According to r2SCAN-D4//ωB97X-D3(BJ), the gas-phase ligand exchange SiH3OCH3 + BH3 → SiH4 + BH2OCH3 (remark: not checked against measurements) has an activation enthalpy at 298 K (from separated reactants, singlet path) of -18.6 kJ/mol.